{"formula": "ordered Al2Zr0.5Ti0.5O5", "sg": "Amm2, orthorhombic", "xc": "PBEsol", "formation enthalpy [eV atom⁻¹]": -3.12}
{"formula": "Ca1 Ga1 Pt1 Y1", "sg": "Amm2, orthorhombic", "xc": "LDA", "remark": "doubtful: it relaxed to a cell whose proportions differ from the given one's by over 8%", "N(E) within ~0.2 eV of EF [states/eV per atom]": 0.827, "average Fermi velocity [10⁵ m/s]": 3.223}
{"formula": "La3LuAu4O4", "sg": "I4mm", "xc": "r2SCAN+D3(BJ)", "calculated minimum direct energy gap [eV]": 0.216}
{"formula": "LaZnPN", "sg": "R3m", "xc": "PBEsol", "bulk resistivity at room temperature [μΩ·cm]": 70.9}